Calculated properties

Q: What does DFT (PBE) give for WMoAsP (Pmm2) (+1.5% uniaxial strain along [010])?
A: The V/N is 15.5 Å^3/atom.

Q: What does PBE+D3(BJ) give for V$_{2}$WMoS$_{8}$ (Pmm2) (+1.5% biaxial strain in the (010) plane, other dimensions held)?
A: The strain energy is 5.387 meV per atom and the average in-plane stress (σ$_{xx}$ + σ$_{yy}$)/2 (tensile > 0) is 3.623 GPa.